First-principles data

[r2SCAN+rVV10] Be4CdTe5 (space group I-4m2, no. 119): mean Bader charge (Cd) = 0.57 e, mean Bader charge (Be) = 1.55 e, mean Bader charge (Te) = -1.35 e
[r2SCAN+rVV10] HfAg2Te3 (space group P21/m, no. 11): mean Bader charge (Ag) = 0.00 e, mean Bader charge (Hf) = 1.76 e, mean Bader charge (Te) = -0.59 e
[r2SCAN meta-GGA] Pd2Mg3Y2 (space group C2/m, no. 12): mean Bader charge (Y) = 1.57 e, mean Bader charge (Mg) = 0.76 e, mean Bader charge (Pd) = -2.70 e
[r2SCAN meta-GGA] TaAl28 (space group I-43m): mean Bader charge (Ta) = -0.02 e, mean Bader charge (Al) = 0.00 e
[r2SCAN meta-GGA] La2Pd5Si2 (space group P4/mmm): mean Bader charge (La) = 1.58 e, mean Bader charge (Pd) = -0.67 e, mean Bader charge (Si) = 0.09 e
[r2SCAN+rVV10] La3SbAs2 (space group Immm, no. 71): mean Bader charge (La) = 1.65 e, mean Bader charge (Sb) = -1.57 e, mean Bader charge (As) = -1.69 e
[r2SCAN+rVV10] Bi2Au2Na3K (space group Pm, no. 6): mean Bader charge (K) = 0.73 e, mean Bader charge (Na) = 0.81 e, mean Bader charge (Au) = -0.68 e, mean Bader charge (Bi) = -0.90 e
[r2SCAN meta-GGA] AlGa2Pd5 (space group Pbam, no. 55): mean Bader charge (Pd) = -0.64 e, mean Bader charge (Ga) = 0.63 e, mean Bader charge (Al) = 1.96 e
[r2SCAN meta-GGA] RhK3O4 (space group P-1, no. 2): mean Bader charge (K) = 0.84 e, mean Bader charge (Rh) = 1.65 e, mean Bader charge (O) = -1.04 e
[r2SCAN meta-GGA] Al3Pd2Ca (space group P6/mmm, no. 191): mean Bader charge (Ca) = 1.40 e, mean Bader charge (Pd) = -2.42 e, mean Bader charge (Al) = 1.15 e
[r2SCAN meta-GGA] Ni4Ti3As4 (space group I-42m, no. 121): mean Bader charge (Ti) = 1.46 e, mean Bader charge (Ni) = -0.41 e, mean Bader charge (As) = -0.68 e
[r2SCAN meta-GGA] Ga5PtZr (space group P4/mmm, no. 123): mean Bader charge (Zr) = 1.36 e, mean Bader charge (Pt) = -1.40 e, mean Bader charge (Ga) = 0.01 e
[r2SCAN meta-GGA] ScTm2Tl3S6 (space group C2/m, no. 12): mean Bader charge (Tl) = 0.62 e, mean Bader charge (Tm) = 1.97 e, mean Bader charge (Sc) = 1.89 e, mean Bader charge (S) = -1.28 e
[r2SCAN meta-GGA] Mg2Sc3 (space group P4/mmm, no. 123): mean Bader charge (Sc) = 0.69 e, mean Bader charge (Mg) = -0.89 e
[r2SCAN+U] VCaF4 (space group I41md, no. 109): mean Bader charge (Ca) = 1.68 e, mean Bader charge (V) = 1.63 e, mean Bader charge (F) = -0.83 e
[r2SCAN+U] VTiCa2O6 (space group P21/c, no. 14): mean Bader charge (Ca) = 1.61 e, mean Bader charge (Ti) = 2.36 e, mean Bader charge (V) = 2.23 e, mean Bader charge (O) = -1.30 e
[r2SCAN meta-GGA] ZrTiBi (space group Cmcm): mean Bader charge (Zr) = 0.71 e, mean Bader charge (Ti) = 0.64 e, mean Bader charge (Bi) = -1.35 e
[r2SCAN meta-GGA] Li2RbP (space group Pmmn, no. 59): mean Bader charge (Rb) = 0.71 e, mean Bader charge (Li) = 0.85 e, mean Bader charge (P) = -2.41 e
[r2SCAN+rVV10] InTl2Rb3Cl6 (space group C2/m, no. 12): mean Bader charge (Rb) = 0.85 e, mean Bader charge (Tl) = 0.73 e, mean Bader charge (In) = 0.78 e, mean Bader charge (Cl) = -0.80 e
[r2SCAN meta-GGA] Mo2LuO7F (space group P2/c, no. 13): mean Bader charge (Lu) = 2.34 e, mean Bader charge (Mo) = 2.82 e, mean Bader charge (O) = -1.03 e, mean Bader charge (F) = -0.79 e
[r2SCAN meta-GGA] ScZnGaSn (space group Pmmm): mean Bader charge (Sc) = 1.41 e, mean Bader charge (Zn) = -0.25 e, mean Bader charge (Ga) = -0.55 e, mean Bader charge (Sn) = -0.62 e
[r2SCAN meta-GGA] RuCr4Nb5 (space group P4/mmm, no. 123): mean Bader charge (Nb) = 0.51 e, mean Bader charge (Cr) = -0.33 e, mean Bader charge (Ru) = -1.21 e
[r2SCAN meta-GGA] ZnFe2Ta (space group Fm-3m, no. 225): mean Bader charge (Ta) = 0.76 e, mean Bader charge (Fe) = -0.33 e, mean Bader charge (Zn) = -0.10 e
[r2SCAN meta-GGA] Mo2W3V2 (space group C2/m, no. 12): mean Bader charge (V) = 0.66 e, mean Bader charge (W) = -0.25 e, mean Bader charge (Mo) = -0.29 e
[r2SCAN meta-GGA] Ag2CoLa5 (space group Pbam, no. 55): mean Bader charge (La) = 0.98 e, mean Bader charge (Co) = -1.64 e, mean Bader charge (Ag) = -1.63 e
[r2SCAN meta-GGA] Cu2ScLaAs4 (space group P4mm, no. 99): mean Bader charge (La) = 1.54 e, mean Bader charge (Sc) = 1.65 e, mean Bader charge (Cu) = 0.11 e, mean Bader charge (As) = -0.85 e
[r2SCAN meta-GGA] CuSc6S5 (space group C2/m): mean Bader charge (Cu) = -1.87 e, mean Bader charge (Sc) = 1.62 e, mean Bader charge (S) = -1.57 e
[r2SCAN meta-GGA] Au4Sr5Ba2 (space group C2/m, no. 12): mean Bader charge (Ba) = 0.99 e, mean Bader charge (Sr) = 1.19 e, mean Bader charge (Au) = -1.98 e
[r2SCAN meta-GGA] GaZnGd (space group P63/mmc, no. 194): mean Bader charge (Gd) = 1.45 e, mean Bader charge (Zn) = -0.52 e, mean Bader charge (Ga) = -0.93 e
[r2SCAN meta-GGA] Sn4Pd3MgCa2 (space group P-4m2, no. 115): mean Bader charge (Ca) = 1.43 e, mean Bader charge (Mg) = 1.51 e, mean Bader charge (Pd) = -1.04 e, mean Bader charge (Sn) = -0.32 e
[r2SCAN+rVV10] C10H16N2O7 (space group P1, no. 1): mean Bader charge (C) = 0.61 e, mean Bader charge (H) = 0.33 e, mean Bader charge (O) = -1.24 e, mean Bader charge (N) = -1.35 e
[r2SCAN+rVV10] V2NbSe2S4 (space group P3m1, no. 156): mean Bader charge (Nb) = 1.45 e, mean Bader charge (V) = 1.54 e, mean Bader charge (Se) = -0.71 e, mean Bader charge (S) = -0.78 e